Calculated properties

At the DFT-r2SCAN level, cubic VPt in Pm-3m, no. 221 shows a mass density of 13.54 g/cm^3, a ⟨dNN⟩ of 2.696 Å, an a-axis length of 3.113 Å and an average distance from the Pt site to its 8 nearest neighbors of 2.696 Å.